Simulation summary

Crystal	Case	Theory	Remark	Initial-state oxygen 1s core-electron binding energy minus its mean value in the film without defects [eV]	O 1s binding energy shift in the initial-state approximation, relative to the same atom without the defect [eV]
amorphous InGaZnO4 (cooled at 270 K/ps)	O atom (bonded to 2 In and 1 Ga; 2.55 Å from the defect) at an O vacancy holding one H (charge +1; as H on metal; the missing O was bonded to 2 In and 2 Ga; nearest metals Ga at 1.9 Å, In at 2.2 Å, Ga at 2.6 Å, In at 2.8 Å and In at 3.5 Å)	r2SCAN	not checked against measurements; a learned potential made the glass; without the cell's charged background, about 0.2 eV higher per unit of positive charge; with the core hole its sign may differ	-0.24	-0.20